Simulation summary

With HSE06 on r2SCAN+rVV10 geometries, we obtain for NaCl-type GaN with 12.5% Ca and 12.5% Zr substitution on the cation sublattice (fully relaxed, single Ga36Ca6Zr6N48 SQS) (remark: not checked against measurements) a VBO vs. wurtzite phase, anion-site alignment of -0.32 eV and a ΔE_c relative to wurtzite (anion-aligned) of 0.19 eV.
With HSE06 on r2SCAN+rVV10 geometries, we obtain for rs-AlN with 50 cation% Cr (fully relaxed, single Al24Cr24N48 SQS) (remark: not checked against measurements; an electronic state is unsure) a VBO vs. wurtzite phase, anion-site alignment of -1.34 eV and a ΔE_c relative to wurtzite (anion-aligned) of -0.11 eV.
Calculations on layered hexagonal (held flat) AlN with Dy on 4.17% of the cation sites (stress-free, one quasi-random Al46Dy2N48 cell) with HSE06 on r2SCAN+rVV10 geometries (remark: not checked against measurements; 4f levels left out) yield a VBO vs. wurtzite phase, anion-site alignment of 1.21 eV and a ΔE_c relative to wurtzite (anion-aligned) of 0.25 eV.
Calculations on zinc blende Ga0.75Sc0.25N doped with 8.33% Gd on the cation sites (fully relaxed, single Ga32Sc12Gd4N48 SQS) with HSE06 on r2SCAN+rVV10 geometries (remark: not checked against measurements; 4f levels left out) yield a VBO vs. wurtzite phase, anion-site alignment of -0.10 eV and a ΔE_c relative to wurtzite (anion-aligned) of -0.20 eV.
With HSE06 on r2SCAN+rVV10 geometries, we obtain for layered hexagonal phase of GaN with a lutetium cation fraction of 4.17%, constrained to stay flat (fully relaxed, single Ga46Lu2N48 SQS) (remark: not checked against measurements) a VBO vs. wurtzite phase, anion-site alignment of 0.59 eV and a ΔE_c relative to wurtzite (anion-aligned) of -0.03 eV.
With HSE06 on r2SCAN+rVV10 geometries, we obtain for rs-AlN with 33.3 cation% Sc (fully relaxed, single Al32Sc16N48 SQS) (remark: not checked against measurements) a VBO vs. wurtzite phase, anion-site alignment of 1.18 eV and a ΔE_c relative to wurtzite (anion-aligned) of -0.88 eV.
Calculations on planar-constrained hexagonal h-AlN with 12.5% of the cations replaced by Mg and 12.5% by Zr (fully relaxed, single Al36Mg6Zr6N48 SQS) with HSE06 on r2SCAN+rVV10 geometries (remark: not checked against measurements) yield a VBO vs. wurtzite phase, anion-site alignment of 0.45 eV and a ΔE_c relative to wurtzite (anion-aligned) of 0.05 eV.
With HSE06 on r2SCAN+rVV10 geometries, we obtain for GaN in the sodium chloride structure with Ca occupying 6.25% of the cation positions and 2.08% of the N positions left vacant to balance the charge (fully relaxed, single Ga45Ca3N47 SQS) (remark: not checked against measurements) a VBO vs. wurtzite phase, anion-site alignment of 0.15 eV and a ΔE_c relative to wurtzite (anion-aligned) of 0.46 eV.